We ran revPBE on CoSi [F-43m] and found that its formation energy is 0.4 eV per atom. In experiments on CoSi (P213), the formation enthalpy is -100 kJ/mol (298 K).

When GeAs₂S₂Te₂ [I4̄m2] is calculated with LAK, the density of states within about 0.2 eV of the Fermi energy is 0.322 states/eV per atom.

We ran PBE on Sr₂RhO₂S₂ [Imm2] (+2% (001) biaxial strain) and found that its density of states within about 0.2 eV of the Fermi energy is 0.532 states/eV per atom, its spin polarisation in the vicinity of the Fermi level is -55.67 %, its maximum site-projected spin moment is 0.450 μB, its strain energy is 7.002 meV per atom and its average in-plane stress (tensile positive) is 2.848 GPa.

When SrH₂ (strontium hydride) [Fm3̄m] is calculated with GW (G0W0@LDA), the calculated energy gap is 2.7 eV.

When beta-zinc pyrovanadate [C2/m] (ε_[100] = -2.4%, uniaxial) is calculated with rSCAN (remark: doubtful), the hole eff. mass (directional harmonic avg.) is 2.736 m₀.

We ran PET-MAD-S 1.6 (machine-learned potential) on NiSnSe [P2₁3] (-1% (111) biaxial strain) and found that its strain energy is 2.136 meV per atom and its average in-plane stress (tensile positive) is -1.855 GPa.

We ran PBE on AuCo₄GaS₈ [F4̄3m] (at p = 4 GPa) and found that its mean atomic volume is 16 A^3/atom.

When MgCdW₂O₈ [P2] is calculated with PBEsol, the mean atomic volume is 12 A^3/atom.